Computed values

CaPd2InGa (P4/nmm) was studied in PET-OMat-S (machine-learned potential), where its stiffness matrix element C44 equals 21.63 GPa, its VRH Poisson's ratio equals 0.394, its isotropic aggregate VP equals 3.760 km/s, its transverse wave speed cT in a polycrystalline solid equals 1.571 km/s and its θD from elastic constants equals 191.8 K.
Within PET-OMat-S (machine-learned potential), ZnSnBi2 (I-42d) is found to have a stiffness matrix element C44 of 20.93 GPa, a VRH Poisson's ratio of 0.317, an isotropic aggregate VP of 2.801 km/s, a transverse wave speed cT in a polycrystalline solid of 1.451 km/s and a θD from elastic constants of 146.0 K.
MgHg3S3Se (R3m) was studied in PBEsol, where its stiffness matrix element C44 equals 13.53 GPa, its VRH Poisson's ratio equals 0.375, its isotropic aggregate VP equals 3.432 km/s, its transverse wave speed cT in a polycrystalline solid equals 1.535 km/s and its θD from elastic constants equals 175.3 K.
Within EAM (force field), Co4NiCu2 (R-3m) is found to have a stiffness matrix element C44 of 55.46 GPa, a VRH Poisson's ratio of 0.317, an isotropic aggregate VP of 5.225 km/s, a transverse wave speed cT in a polycrystalline solid of 2.706 km/s and a θD from elastic constants of 402.0 K.
SrCaAu2Sn2 (P-3m1) was studied in PET-OMat-S (machine-learned potential), where its stiffness matrix element C44 equals 21.62 GPa, its VRH Poisson's ratio equals 0.261, its isotropic aggregate VP equals 3.250 km/s, its transverse wave speed cT in a polycrystalline solid equals 1.850 km/s and its θD from elastic constants equals 206.5 K.
Within PET-OMAD-S (machine-learned potential), Hf3ZrRh2 (P4/mmm) is found to have a stiffness matrix element C44 of 62.68 GPa, a VRH Poisson's ratio of 0.342, an isotropic aggregate VP of 3.980 km/s, a transverse wave speed cT in a polycrystalline solid of 1.949 km/s and a θD from elastic constants of 246.8 K.
Ti4MnSe8 (F-43m) was studied in PBEsol, where its stiffness matrix element C44 equals 23.23 GPa, its maximum atom-resolved spin moment equals 3.928 Bohr magnetons, its VRH Poisson's ratio equals 0.352, its isotropic aggregate VP equals 3.861 km/s, its transverse wave speed cT in a polycrystalline solid equals 1.846 km/s and its θD from elastic constants equals 222.5 K.
HgMoNi2 (P4/mmm) was studied in PET-OMat-S (machine-learned potential), where its stiffness matrix element C44 equals 69.97 GPa, its VRH Poisson's ratio equals 0.341, its isotropic aggregate VP equals 4.504 km/s, its transverse wave speed cT in a polycrystalline solid equals 2.215 km/s and its θD from elastic constants equals 304.0 K.